{"formula": "gaseous Zn(allyl)2", "case": "name: bis(allyl)zinc", "xc": "binary-encounter-Bethe (BEB) theory on Hartree-Fock orbitals with an ωB97M-V threshold", "remark": "not checked against measurements", "total electron-impact ionization cross section Q_ion(70 eV) [Å²]": 17.8, "total electron-impact ionization cross section Q_ion(100 eV) [Å²]": 17.4, "total electron-impact ionization cross section Q_ion(200 eV) [Å²]": 14.0, "total electron-impact ionization cross section Q_ion(500 eV) [Å²]": 8.45, "total electron-impact ionization cross section Q_ion(1000 eV) [Å²]": 5.23}
{"formula": "gaseous ZnEt(SiMe3)", "case": "name: ethyl(trimethylsilyl)zinc", "xc": "binary-encounter-Bethe (BEB) theory on Hartree-Fock orbitals with an ωB97M-V threshold", "remark": "not checked against measurements", "total electron-impact ionization cross section Q_ion(70 eV) [Å²]": 21.0, "total electron-impact ionization cross section Q_ion(100 eV) [Å²]": 20.3, "total electron-impact ionization cross section Q_ion(200 eV) [Å²]": 16.0, "total electron-impact ionization cross section Q_ion(500 eV) [Å²]": 9.54, "total electron-impact ionization cross section Q_ion(1000 eV) [Å²]": 5.86}